Simulation summary

compound	space group	method	remark	energy relative to the composition-weighted average of In3GaTe3Se and Al3GaTe3Se in their Immm forms [meV per atom]
AlIn2GaTe3Se	#71	SevenNet-l3i5 (machine-learned potential)	doubtful: the cell and its end members may not have kept one structure	14.35
Al2InGaTe3Se	#71	r2SCAN meta-GGA	doubtful: the cell and its end members may not have kept one structure	19.64